DFT results

Q: What does r2SCAN give for K<sub>9</sub>Pb [R-3, no. 148]?
A: The net moment is 0.12 μB per atom.

Q: What does r2SCAN give for Ba<sub>2</sub>CeLuO<sub>6</sub> [Pm, no. 6]?
A: The net moment is 0.00 μB per atom.